compound  symmetry  system  functional  remark  result
rutile GeO2  P42/mnm  (101) surface, 9.6 Å film  HSE06@PBE  -  ionization energy 8.86 eV
Pb2ZrTiO6  Pm  neutral oxygen monovacancy (V_O) (next to 2 Zr), 30-atom cell, from the pure elements  MACE-MPA-0 (machine-learned potential)  doubtful: it relaxed to a cell whose proportions differ from the given one's by over 8%  E_f 5.34 eV
BaSrCu4B4O12  I422  -  SCAN  not the ground state  largest on-site spin moment 0.659 μB
GeGa2Te4  R3m  -  r2SCAN  doubtful  density of states within about 0.2 eV of the Fermi energy 0.229 states/eV per atom